Fe₂ScI₈ in C2/m by r2SCAN+U+rVV10 -> dNN(Fe–I) 2.49 Å, dNN(Sc–I) 2.80 Å
C₁₈H₂₄O₂ in P1̄ by r2SCAN+rVV10 -> shear elastic modulus 6.7 GPa, elastic modulus 17.2 GPa, Poisson's ratio 0.29, D_calc 1.28 g/cm^3, bulk modulus 11.6 GPa, elastic anisotropy index Aᵁ 4.5
Mg6Ga2Al in C2/m by r²SCAN -> shear elastic modulus 23.9 GPa, elastic modulus 61.7 GPa, Poisson's ratio 0.29, D_calc 2.91 g/cm^3, bulk modulus 49.0 GPa, elastic anisotropy index Aᵁ 0.12
Na₂BiSbO₄ in C2 by r²SCAN -> average electron effective mass 0.41 m₀